In<sub>5</sub>P<sub>2</sub>As<sub>2</sub>Sb (0 1 0) (Cm), t<sub>film</sub> = 8.6 Å by MACE-MPA-0 (machine-learned potential) -> surface energy 0.45 J/m²
Mo3VTe8 (P-6m2), neutral Te vacancy (site 3 of 4), 36-atom cell by r²SCAN+rVV10 -> net spin moment of the cell 5.059 μB, largest spin moment on one atom 1.254 μB
YTiNbIr<sub>2</sub> (1 0 0) (I-4m2), t<sub>film</sub> = 6.5 Å by rev-vdW-DF2 -> theoretical band gap 0.00 eV
La<sub>5</sub>Sn<sub>3</sub>Cl (P6<sub>3</sub>/mcm) by vdW-DF3-opt1 -> density of states within about 0.4 eV of the Fermi level 0.819 states/eV per atom
Ca<sub>2</sub>ZnNAs (1 0 0) (P2<sub>1</sub>/m), t<sub>film</sub> = 19.0 Å by DFT-r2SCAN -> ionization potential 2.39 eV
SrCuMnSe<sub>3</sub> (0 1 0) (P2<sub>1</sub>/m), t<sub>film</sub> = 5.9 Å by DFT-HSE06 -> theoretical band gap 0.00 eV
Zr4GaN3 (P63/mmc) by DFT-HSE06 -> density of states within about 0.4 eV of the Fermi level 0.216 states/eV per atom
V<sub>2</sub>MoSi (P4<sub>2</sub>/mmc) by DFT-HSE06 -> elastic constant C33 441.6 GPa, elastic constant C44 111.2 GPa, Poisson's ratio (Hill average) 0.269, longitudinal speed of sound in a polycrystal 7.616 km/s, transverse speed of sound in a polycrystal 4.282 km/s, elastic Debye temperature 599.7 K